Computed values

## Ca$_2$FeTaO$_6$ (P4/mmm, tetragonal)
mBEEF results
remark: doubtful: the k-mesh, or the interpolation on it, may be too coarse
maximum atom-resolved spin moment: 4.016 μB

## Ag$_2$RuBr$_6$ (R$\bar{3}$, rhombohedral)
rev-vdW-DF2 results
atomic volume: 26.0 A^3/atom

## Co$_6$NiGe$_2$Si$_2$ (P3m1, trigonal)
SevenNet-l3i5 (machine-learned potential) results
remark: without LO-TO splitting
highest optical phonon frequency at Γ: 385 1/cm

## Cd$_2$ZnSSe$_2$ (Cmc2$_1$, orthorhombic), -1.2% uniaxial deformation along [100]
Stillinger-Weber (force field) results
energy relative to the unstrained structure: 1.004 meV per atom
axial stress under uniaxial loading (tensile positive): -1.116 GPa

## Ag7Cu (Fm-3m)
DFT-LDA results
E$_f$: 0.05 eV atom⁻¹

## Cd$_2$Al$_3$GaTe$_8$ (C2, monoclinic)
TASK results
calculated band gap E$_g$: 2.48 eV

## Mo$_{15}$Sn$_2$Se$_{19}$ (R$\bar{3}$c, rhombohedral), -3% (0001) biaxial strain, out-of-plane dimension fixed
GFN1-xTB (tight binding) results
calculated band gap E$_g$: 0.00 eV

## C$_4$H$_{20}$B$_4$F$_2$N$_2$O$_6$ (P$\bar{1}$, triclinic), pressure: 3 GPa
rVV10 results
remark: doubtful
hole effective mass (harmonic mean over directions): 5.439 m0

## N (C222$_1$, orthorhombic), pressure: 1.5 GPa
MS1 results
50th-percentile optical transition energy: 12.05 eV

## Ti$_2$MoRh (Fm$\bar{3}$m, cubic)
RPA@r2SCAN results
E$_f$: -0.49 eV atom⁻¹

## Cs2KGaF6 (Fm-3m), +3% uniaxial strain along [001]
HSE06 hybrid DFT results
calculated direct band gap: 8.379 eV
energy relative to the unstrained structure: 2.231 meV per atom
axial stress under uniaxial loading (tensile positive): 1.393 GPa

## BaCaZn$_2$ (R3m, rhombohedral)
r2SCAN meta-GGA results
E$_f$: -0.19 eV atom⁻¹